Calculated properties

crystal, space group, system, functional, remark, result
KAlS2, I-4m2, -, revTPSS, -, hole mass (harmonic mean over directions) 1.126 m_e
Sr2SnSiGe, "Pm, #6", -, r2SCAN, -, volume 27.8 Å³/atom
Pd2InGa, "P4/mmm, #123", -, SevenNet-l3i5 (machine-learned potential), -, elastic constant C44 20.75 GPa; Poisson's ratio (Hill average) 0.453; longitudinal speed of sound in a polycrystal 3.699 km/s; transverse speed of sound in a polycrystal 1.087 km/s; elastic Debye temperature 144.8 K
MgYCu4, "F-43m, #216", on the lattice of MgYCo4, r2SCAN, -, lowest optical phonon at the zone centre (negative if imaginary) 136.2 cm⁻¹
NaAgPtH6, "P312, #149", -, HSE06, without LO-TO splitting, top optical phonon 2120 cm-1
GaAl5N3P3, P3m1, -, HSE06, -, calculated smallest direct gap 0.195 eV
Ag2GaAlS4, I-4, -, revTPSS, doubtful: it includes the strain energy of another functional's geometry, energy of formation -0.57 eV/atom
NbO2, P42/mnm, on the lattice of TiO2, AM05, -, density of states within about 0.2 eV of the Fermi level 0.588 states/eV per atom